Sc$_{2}$MgZrN (P4/mmm) was studied in r2SCAN, where its K$_{0}$ equals 109 GPa.
Within r2SCAN, Sc$_{2}$InS (R3m) is found to have a K$_{0}$ of 80 GPa.
Within r2SCAN, Ti6GaC4 (Cmcm) is found to have a K$_{0}$ of 197 GPa.
Bi$_{6}$MgO$_{4}$(AsO$_{4}$)$_{4}$ (P-1) was studied in r2SCAN, where its K$_{0}$ equals 56 GPa.
Within r2SCAN, AuCdSb (F-43m) is found to have a K$_{0}$ of 81 GPa.
Within r2SCAN+rVV10, CoTe2 (P-3m1) is found to have a K$_{0}$ of 54 GPa.
C$_{10}$H$_{10}$N$_{2}$O$_{4}$ (P2$_{1}$/c) was studied in r2SCAN+rVV10, where its K$_{0}$ equals 12 GPa.
BaHfRuO6 (P312) was studied in r2SCAN, where its K$_{0}$ equals 88 GPa.